- tetragonal BaCaSb(1 0 0) [P4/nmm, no. 129], 4.9 Å thin film: HSE work function Φ 2.5 eV
- ThS2 [Fm-3m], neutral S vacancy, 48-atom cell: r²SCAN avg. 1NN radial relaxation around the defect (+ outward, − inward) 0.026 Å, maximum atomic displacement in the host lattice 0.107 Å
- Sr2CaGa2Ge2 [Immm], (010) surface, 11.6 Å film: HSE DOS near E_F (about ±0.2 eV) 0.261 states/eV per atom
- rhombohedral Mg₈Ag₆Sn [R3̄, no. 148]: DFT-LDA (remark: doubtful: it includes the strain energy of another functional's geometry) formation energy from the elements -0.2 eV per atom
- monoclinic LaRuSi₂ [P2₁/m, no. 11], Y_La defect, on 1 of 8 sublattice sites: rev-vdW-DF2 DOS near E_F (about ±0.4 eV) 0.412 states/eV per atom
- hexagonal Ti₄AuZnC₂ [P6̄m2, no. 187]: OFR2 DOS near E_F (about ±0.4 eV) 0.674 states/eV per atom
- orthorhombic TiMo₅IrAg [Pmm2, no. 25], Pt_Ag defect, on 1 of 4 sublattice sites: r2SCAN+rVV10+SOC ΔE_sub -2.3 eV
- GaAl2Sb3 [Cc], (010) surface, 6.5 Å film: HSE computed electronic band gap 0.6 eV